First-principles data

Task: estimate the rev-vdW-DF2//r²SCAN+rVV10 result for the reaction O-H* + MoCl5 → O-MoCl4* + HCl at a full inhibitor layer of bis(dimethylamino)dimethylsilane (bound by SiMe2(NMe2)2 + H* → SiC4H12N* + C2H7N; 0.7 per nm²) on methylated amorphous SiO2 (a model of SiOCH), with 2.8 Si-CH3 and 1.4 OH per nm² (1.45 nm² cell) (remark: not checked against measurements; its electronic state is in doubt; one patch of a glass that a learned potential made; the adsorbed precursor is ionized, so this holds only at about one per cell; the slab may have a lower form).
Answer: activation barrier (from the adsorbed state) 2.29 eV

Q: What does RPBE//r²SCAN+rVV10 give for the reaction Cl* + H* → HCl(g) (recombinative desorption) at facing atoms of two dimer rows (Si-Cl and Si-H) on otherwise clean Si(001)-2×1 (2.36 nm² cell) (remark: r2SCAN+rVV10 missed its lab check on barriers; a spin crossing wasn't calculated; a state with two lone dangling bonds may have a lower, spin-polarized form)?
A: The activation barrier is 1.94 eV, the reverse barrier (from the adsorbed products) is 0.05 eV and the overall barrier (largest rise from any state to a later one, desorption included) is 1.94 eV.